{"compound": "amorphous gallium-zinc oxide (5:1 Ga:Zn)", "system": "O atom (bonded to 3 Ga at 1.82 to 1.95 Å), quenched sample no. 7, free of defects", "method": "r²SCAN", "remark": "such values missed their lab check; a learned potential made the glass", "¹⁷O QCC (C_Q) [MHz]": 4.54, "EFG asymmetry parameter η": 0.25}
{"compound": "amorphous In-Ga oxide (In:Ga = 2:1)", "system": "O atom (bonded to 3 In and 1 Ga; 3.02 Å from the defect) at an O vacancy holding one H (charge +1; as H on metal; the missing O was bonded to 3 In and 1 Ga; nearest metals In at 2.2 Å, In at 2.2 Å, In at 2.2 Å, Ga at 2.3 Å and Ga at 4.0 Å)", "method": "LAK on r2SCAN geometries", "remark": "such values missed their lab check; a learned potential made the glass", "¹⁷O QCC (C_Q) [MHz]": -1.92}
{"compound": "amorphous indium-gallium oxide (1:5 In:Ga)", "system": "O atom (neighbours Ga at 1.81 Å (which has 4 O), Ga at 1.84 Å (4 O), Ga at 2.04 Å (3 O); 2.94 Å from the defect) at an O vacancy (charge 0; the missing O was bonded to 4 Ga; nearest metals Ga at 1.5 Å, Ga at 2.0 Å, Ga at 2.3 Å, Ga at 2.4 Å and Ga at 3.3 Å)", "method": "LAK on r2SCAN geometries", "remark": "such values missed their lab check; a learned potential made the glass", "¹⁷O QCC (C_Q) [MHz]": 5.39, "EFG asymmetry parameter η": 0.74}